DFT results

ordered Na0.5Li0.5AlSe2 in C222_1, neutral missing Al atom (site 1 of 2), 32-atom cell, chemical potentials of the pure elements
functional: SevenNet-l3i5 (machine-learned potential)
defect formation energy: 3.66 eV

SnSi2Ge3 in P3m1, neutral missing Ge atom (next to 1 Si and 3 Sn), 24-atom cell, chemical potentials of the pure elements
functional: GGA-PBEsol
defect formation energy: 1.28 eV

Hf2PtNiGe2 in P-4m2, neutral Ni-on-Pt antisite, 24-atom cell, chemical potentials of the pure elements
functional: AM05
remark: doubtful: it includes the strain energy of another functional's geometry
defect formation energy: 0.75 eV

HgZn5Se6 in Pm, neutral Se vacancy (site 2 of 6), 24-atom cell, from the pure elements
functional: GGA-PBEsol
defect formation energy: 3.58 eV

cristobalite-type boron arsenate in I-4, neutral missing O atom, 30-atom cell, chemical potentials of the pure elements
functional: MACE-MPA-0+D3(BJ) (machine-learned potential)
defect formation energy: 2.66 eV

Sc5Al3N8 in P-6m2, neutral N vacancy (site 2 of 5), 48-atom cell, from the pure elements
functional: SevenNet-l3i5 (machine-learned potential)
defect formation energy: 3.24 eV

β-silicon nitride, neutral Si self-interstitial, in the silicon-rich limit, using a cell of 28 atoms
functional: vdW-DF-cx
remark: doubtful: it includes the strain energy of another functional's geometry
defect formation energy: 5.71 eV

Cu2TlTe2 in I4/mmm, neutral Tl-on-Te antisite, 25-atom cell, from the pure elements
functional: GGA-PBEsol
defect formation energy: 1.02 eV

V13Ni3 in P4/mmm, neutral missing Ni atom (site 2 of 3), in the nickel-rich limit, using a cell of 32 atoms
functional: GGA-PBEsol
defect formation energy: 2.33 eV

double perovskite Sr2AlTaO6 in Fm-3m, neutral Al-on-Ta antisite, 40-atom cell, from the pure elements
functional: PET-OMat-S (machine-learned potential)
defect formation energy: 4.53 eV

Sc2YAlO6 in Cm, neutral Y-on-Sc antisite (site 1 of 2), 30-atom cell, chemical potentials of the pure elements
functional: LDA
remark: doubtful: it includes the strain energy of another functional's geometry
defect formation energy: 0.32 eV

Sn2PtS3Se3 in Cm, neutral Se-on-S antisite (site 2 of 3), 36-atom cell, chemical potentials of the pure elements
functional: GGA-PBEsol
remark: doubtful: it includes the strain energy of another functional's geometry
defect formation energy: 0.13 eV

Si3CGe2 in P3m1, neutral missing Ge atom (site 2 of 2), 24-atom cell, chemical potentials of the pure elements
functional: r²SCAN
remark: doubtful: it includes the strain energy of another functional's geometry
defect formation energy: 2.37 eV

InGaAl2N4 in Cm, neutral Ga vacancy (site 1 of 2), 32-atom cell, from the pure elements
functional: SevenNet-0 (machine-learned potential)
defect formation energy: 6.84 eV

Th2SbN2 in I4/mmm, neutral missing Sb atom, -2% biaxial (001) strain, 25-atom supercell, elemental reference states
functional: SevenNet-0 (machine-learned potential)
defect formation energy: -0.05 eV

Ga5AlN5P in R3, neutral P-on-N antisite (site 3 of 3), 24-atom cell, chemical potentials of the pure elements
functional: PBE+D3(BJ)
remark: doubtful: it includes the strain energy of another functional's geometry
defect formation energy: 2.34 eV